| crystal | space group | system | theory | remark | result |
|---|---|---|---|---|---|
| Al$_{2}$GaP$_{2}$As(010) surface | Imm2 | 3.9 Å slab | DFT (PBEsol) | - | surface formation energy 0.7 J/m^2 |
| ScCl | R-3m | two-dimensional (2D) nanosheet, 3-layer slab | HSE06+D3(BJ) | - | E$_{vac}$ − E$_{F}$ 4.3 eV |
| Zr$_{3}$Au$_{2}$Al | Fd-3m | substitutional Mo on the Zr site, 1 out of 12 | DFT (PBEsol) | - | substitutional energy 1.3 eV |
| Ba$_{4}$GeP | P4/mmm | substitutional C on the P site, 1 out of 4 | DFT (PBEsol) | - | lattice constant a 5.388 Å; c-axis lattice parameter 7.605 Å; average bond length at the dopant site (8 nearest neighbors) 3.053 Å; ΔV/V (per-atom volumes) -3.673 % |
| NbAu$_{2}$ | P6/mmm | substitutional Ga on the Nb site, 1 out of 9 | r²SCAN+SOC | - | DOS near E$_{F}$ (about ±0.4 eV) 0.438 states/eV per atom |
| Au$_{2}$Pd$_{3}$Sn$_{2}$ | C2/m | - | DFT-LDA | - | DOS near E$_{F}$ (about ±0.4 eV) 0.368 states/eV per atom |
| MgHfO$_{3}$ | R-3 | neutral native Hf interstitial, 40-atom supercell | PBEsol+SOC | - | net spin magnetisation per cell 1.98 μ_B; largest local spin magnetic moment μ$_{spin}$ 0.688 μ_B; highest atom-resolved orbital moment m$_{L}$ in absolute value 0.095 μ_B |
| TaIr | Pmma | - | r²SCAN+SOC | doubtful: it includes the strain energy of another functional's geometry | ΔE$_{f}$ -0.6 eV/atom |